{"formula": "tetragonal BiSnMg8Ba4As6", "sg": "I-42m, #121", "xc": "GAM", "electronic density of states near the Fermi level (within about 0.4 eV) [states/eV per atom]": 0.486}